Calculated properties

Calculations on Ag2HgGeTe4 (I-4) with HSE06 + spin-orbit coupling yield a undoped carriers of each sign (300 K) of 2.9e+15 per cm³, a undoped carriers of each sign (600 K) of 2.4e+17 per cm³ and a undoped carriers of each sign (900 K) of 1.8e+18 per cm³.
Calculations on cinnabar-type mercuric selenide with r2SCAN + spin-orbit coupling (remark: The undoped crystal's own electrons and holes change the coefficient by 10 μV/K or more up to 10¹⁸ per cm³ at 900 K, and the second set's often at heavier doping and lower temperature too. Those values hang on the gap, and on giving electrons and holes the same relaxation time. r2SCAN usually makes a gap too narrow. HSE06 gives these bands a gap of 1.40 eV) yield a undoped carriers of each sign (600 K) of 4.9e+15 per cm³ and a undoped carriers of each sign (900 K) of 2.3e+17 per cm³.
Calculations on BiZrO4 (P-1) with r2SCAN + spin-orbit coupling (remark: The undoped crystal's own electrons and holes change the coefficient by 10 μV/K or more up to 10¹⁸ per cm³ at 900 K, and the second set's often at heavier doping and lower temperature too. Those values hang on the gap, and on giving electrons and holes the same relaxation time. r2SCAN usually makes a gap too narrow. HSE06 gives these bands a gap of 2.26 eV) yield a undoped carriers of each sign (900 K) of 5.1e+16 per cm³.
Calculations on IrSb3 (Im-3) with r2SCAN + spin-orbit coupling (remark: The undoped crystal's own electrons and holes change the coefficient by 10 μV/K or more up to 10¹⁸ per cm³ at 600 K and up to 10¹⁸ at 900 K, and the second set's often at heavier doping and lower temperature too. Those values hang on the gap, and on giving electrons and holes the same relaxation time. HSE06 gives these bands a gap of 0.70 eV) yield a undoped carriers of each sign (300 K) of 1.1e+15 per cm³, a undoped carriers of each sign (600 K) of 1.6e+17 per cm³ and a undoped carriers of each sign (900 K) of 1.6e+18 per cm³.
With HSE06 + spin-orbit coupling, we obtain for HfP2 (hafnium diphosphide) (Pnma) a undoped carriers of each sign (300 K) of 3.9e+20 per cm³, a undoped carriers of each sign (600 K) of 4.2e+20 per cm³ and a undoped carriers of each sign (900 K) of 4.7e+20 per cm³.
Calculations on MgHfPt2Sb2 (I-42d) with r2SCAN + spin-orbit coupling (remark: The undoped crystal's own electrons and holes change the coefficient by 10 μV/K or more up to 10¹⁹ per cm³ at 300 K, up to 10¹⁹ at 600 K and up to 10²⁰ at 900 K, and the second set's often at heavier doping and lower temperature too. Those values hang on the gap, and on giving electrons and holes the same relaxation time. HSE06 gives these bands a gap of 0.07 eV) yield a undoped carriers of each sign (300 K) of 1e+18 per cm³, a undoped carriers of each sign (600 K) of 5.9e+18 per cm³ and a undoped carriers of each sign (900 K) of 1.7e+19 per cm³.
Calculations on ZrPtSi (Pnma) with HSE06 + spin-orbit coupling yield a undoped carriers of each sign (300 K) of 1.1e+20 per cm³, a undoped carriers of each sign (600 K) of 1.7e+20 per cm³ and a undoped carriers of each sign (900 K) of 2.7e+20 per cm³.
With HSE06 + spin-orbit coupling, we obtain for Mg2HfTiN4 (P2/m) a undoped carriers of each sign (900 K) of 6.7e+15 per cm³.
With r2SCAN + spin-orbit coupling, we obtain for TaCoSi (Pnma) (remark: The undoped crystal's own electrons and holes change the coefficient by 10 μV/K or more up to 10²¹ per cm³ at 300 K, up to 10²¹ at 600 K and up to 10²¹ at 900 K, and the second set's often at heavier doping and lower temperature too. Those values, of which some even have their sign reversed, hang on the overlap, and on giving electrons and holes the same relaxation time. HSE06 gives these bands no gap) a undoped carriers of each sign (300 K) of 6e+20 per cm³, a undoped carriers of each sign (600 K) of 8.1e+20 per cm³ and a undoped carriers of each sign (900 K) of 1.2e+21 per cm³.
Calculations on GaGeS (R-3m) with r2SCAN + spin-orbit coupling (remark: The undoped crystal's own electrons and holes change the coefficient by 10 μV/K or more up to 10¹⁸ per cm³ at 600 K and up to 10¹⁹ at 900 K, and the second set's often at heavier doping and lower temperature too. Those values, of which some even have their sign reversed, hang on the gap, and on giving electrons and holes the same relaxation time. r2SCAN usually makes a gap too narrow. HSE06 gives these bands a gap of 0.67 eV) yield a undoped carriers of each sign (300 K) of 8.9e+15 per cm³, a undoped carriers of each sign (600 K) of 5.9e+17 per cm³ and a undoped carriers of each sign (900 K) of 3.3e+18 per cm³.
With r2SCAN + spin-orbit coupling, we obtain for SbS2 (C2/m) (remark: The undoped crystal's own electrons and holes change the coefficient by 10 μV/K or more up to 10¹⁹ per cm³ at 900 K, and the second set's often at heavier doping and lower temperature too. Those values hang on the gap, and on giving electrons and holes the same relaxation time. r2SCAN usually makes a gap too narrow. HSE06 gives these bands a gap of 1.34 eV) a undoped carriers of each sign (600 K) of 1.5e+16 per cm³ and a undoped carriers of each sign (900 K) of 7.2e+17 per cm³.
Calculations on Ba5TeSe4 (Immm) with r2SCAN + spin-orbit coupling yield a undoped carriers of each sign (900 K) of 5e+14 per cm³.
Calculations on HfTe5 (hafnium pentatelluride) (Cmcm) with r2SCAN + spin-orbit coupling (remark: The undoped crystal's own electrons and holes change the coefficient by 10 μV/K or more up to 10¹⁹ per cm³ at 300 K, up to 10²⁰ at 600 K and up to 10²⁰ at 900 K, and the second set's often at heavier doping and lower temperature too. Those values, of which some even have their sign reversed, hang on the gap, and on giving electrons and holes the same relaxation time. r2SCAN can close a real gap. HSE06 gives these bands a gap of 0.06 eV) yield a undoped carriers of each sign (300 K) of 5.6e+18 per cm³, a undoped carriers of each sign (600 K) of 3.1e+19 per cm³ and a undoped carriers of each sign (900 K) of 7.4e+19 per cm³.
Calculations on BiMgO3 (Pnma) with HSE06 + spin-orbit coupling yield a undoped carriers of each sign (300 K) of 2.3e+20 per cm³, a undoped carriers of each sign (600 K) of 4.4e+20 per cm³ and a undoped carriers of each sign (900 K) of 7.1e+20 per cm³.
Calculations on BaCuSb (P63/mmc) with r2SCAN + spin-orbit coupling (remark: The undoped crystal's own electrons and holes change the coefficient by 10 μV/K or more up to 10²⁰ per cm³ at 300 K, up to 10²⁰ at 600 K and up to 10²⁰ at 900 K, and the second set's often at heavier doping and lower temperature too. Those values, of which some even have their sign reversed, hang on the overlap, and on giving electrons and holes the same relaxation time. r2SCAN can close a real gap. HSE06 gives these bands no gap) yield a undoped carriers of each sign (300 K) of 6.6e+19 per cm³, a undoped carriers of each sign (600 K) of 9.3e+19 per cm³ and a undoped carriers of each sign (900 K) of 1.4e+20 per cm³.
Calculations on SrGaSbO (P63mc) with HSE06 + spin-orbit coupling yield a undoped carriers of each sign (900 K) of 6.8e+15 per cm³.
Calculations on MgGa2SnAs4 (I-42m) with r2SCAN + spin-orbit coupling (remark: The undoped crystal's own electrons and holes change the coefficient by 10 μV/K or more up to 10¹⁸ per cm³ at 900 K, and the second set's often at heavier doping and lower temperature too. Those values hang on the gap, and on giving electrons and holes the same relaxation time. r2SCAN usually makes a gap too narrow. HSE06 gives these bands a gap of 1.10 eV) yield a undoped carriers of each sign (600 K) of 5.9e+15 per cm³ and a undoped carriers of each sign (900 K) of 1.6e+17 per cm³.
With r2SCAN + spin-orbit coupling, we obtain for BaSi (barium monosilicide) (Cmcm) (remark: The undoped crystal's own electrons and holes change the coefficient by 10 μV/K or more up to 10²⁰ per cm³ at 300 K, up to 10²⁰ at 600 K and up to 10²¹ at 900 K, and the second set's often at heavier doping and lower temperature too. Those values, of which some even have their sign reversed, hang on the overlap, and on giving electrons and holes the same relaxation time. r2SCAN can close a real gap. HSE06 gives these bands no gap) a undoped carriers of each sign (300 K) of 3.4e+20 per cm³, a undoped carriers of each sign (600 K) of 4.1e+20 per cm³ and a undoped carriers of each sign (900 K) of 5.2e+20 per cm³.
Calculations on perovskite lanthanum rhodate with r2SCAN + spin-orbit coupling (remark: The undoped crystal's own electrons and holes change the coefficient by 10 μV/K or more up to 10¹⁸ per cm³ at 600 K and up to 10¹⁹ at 900 K, and the second set's often at heavier doping and lower temperature too. Those values, of which some even have their sign reversed, hang on the gap, and on giving electrons and holes the same relaxation time. r2SCAN usually makes a gap too narrow. HSE06 gives these bands a gap of 2.12 eV) yield a undoped carriers of each sign (600 K) of 1.7e+17 per cm³ and a undoped carriers of each sign (900 K) of 5.3e+18 per cm³.
Calculations on CaYCuTe3 (P21/m) with r2SCAN + spin-orbit coupling (remark: The undoped crystal's own electrons and holes change the coefficient by 10 μV/K or more up to 10¹⁸ per cm³ at 600 K and up to 10¹⁹ at 900 K, and the second set's often at heavier doping and lower temperature too. Those values, of which some even have their sign reversed, hang on the gap, and on giving electrons and holes the same relaxation time. r2SCAN usually makes a gap too narrow. HSE06 gives these bands a gap of 0.91 eV) yield a undoped carriers of each sign (300 K) of 9.2e+14 per cm³, a undoped carriers of each sign (600 K) of 4e+17 per cm³ and a undoped carriers of each sign (900 K) of 3.9e+18 per cm³.
With r2SCAN + spin-orbit coupling, we obtain for Cu2MgS2 (P-3m1) a undoped carriers of each sign (900 K) of 1.5e+16 per cm³.
With r2SCAN + spin-orbit coupling, we obtain for Hg4Te2SeS (I-42m) (remark: The undoped crystal's own electrons and holes change the coefficient by 10 μV/K or more up to 10¹⁹ per cm³ at 300 K, up to 10²⁰ at 600 K and up to 10²⁰ at 900 K, and the second set's often at heavier doping and lower temperature too. Those values, of which some even have their sign reversed, hang on the gap, and on giving electrons and holes the same relaxation time. r2SCAN usually makes a gap too narrow. HSE06 gives these bands no gap) a undoped carriers of each sign (300 K) of 2.9e+18 per cm³, a undoped carriers of each sign (600 K) of 1e+19 per cm³ and a undoped carriers of each sign (900 K) of 2.1e+19 per cm³.
Calculations on Ba2SrBi2 (Cmc21) with HSE06 + spin-orbit coupling yield a undoped carriers of each sign (600 K) of 6.6e+15 per cm³ and a undoped carriers of each sign (900 K) of 2.6e+17 per cm³.
Calculations on Sr3In4Pb (Cmcm) with r2SCAN + spin-orbit coupling (remark: The undoped crystal's own electrons and holes change the coefficient by 10 μV/K or more up to 10²⁰ per cm³ at 300 K, up to 10²¹ at 600 K and up to 10²¹ at 900 K, and the second set's often at heavier doping and lower temperature too. Those values hang on the overlap, and on giving electrons and holes the same relaxation time. r2SCAN can close a real gap. HSE06 gives these bands no gap) yield a undoped carriers of each sign (300 K) of 3.2e+20 per cm³, a undoped carriers of each sign (600 K) of 3.9e+20 per cm³ and a undoped carriers of each sign (900 K) of 5e+20 per cm³.